Computed values

amorphous In-Ga-Zn-O (In:Ga:Zn = 1:2:1), Ga atom (bonded to 5 O; 3.43 Å from the defect) at interstitial H (charge -1; as H on metal; nearest metals Ga at 1.5 Å, Ga at 2.6 Å, Ga at 2.8 Å, Ga at 3.4 Å and Zn at 3.4 Å) by r²SCAN (remark: not checked against measurements; a learned potential made the glass; usually not the lowest form at this charge; includes a lasting rearrangement of the glass; without the cell's charged background, about 0.2 eV higher per unit of positive charge; with the core hole its sign may differ) => initial-state Ga 1s core-level shift (CLS) from the mean Ga binding energy in the defect-free film -0.24 eV, defect-induced initial-state shift in the Ga 1s binding energy of the same atom 0.13 eV
aqueous cleavage of the Si-O bond of Si(OSiH3)2(O⁻)-OSiH3 (a cluster model of SiO2 in an alkali) by HF with H3O⁺, 3 further explicit waters, etchant at 1 mol/L, its parts already together, associative path by ωB97M-V/SMD//B3LYP-D4 (remark: this method missed its lab check) => electronic energy of the pre-reaction complex with respect to the separated reactants -129.8 kJ mol⁻¹, electronic energy of TS1 (Si–F bond formation and H transfer) relative to the separated reactants -113.0 kJ mol⁻¹, electronic energy ΔE of the first intermediate (an adduct) with the separated reactants as zero -130.2 kJ mol⁻¹, electronic energy change from the isolated reactants to transition state 2 (hydrogen transfer) -121.3 kJ mol⁻¹, E_elec rel. to isolated reactants (2nd intermediate, adduct) -123.1 kJ mol⁻¹, third-step (Si–O bond scission) transition-state electronic energy relative to the reactants at infinite separation -121.2 kJ mol⁻¹